r2SCAN gives the ($\mathrm{Zr_{Y}}$ + $\mathrm{Si_{Y}}$) complex in cubic Y$_{2}$O$_{3}$ (space group Ia$\bar{3}$) (charge -1, C1 symmetry, atom: the defect's Si, with 2 O as neighbours) a bond angle θ(O-Si-O) of 109 deg.